Calculated properties

According to r2SCAN, cesium rubidium protactinium fluoride (Cs2RbPaF8) (I-4m2, tetragonal) has a m_h (∥ ab) of 29 m0.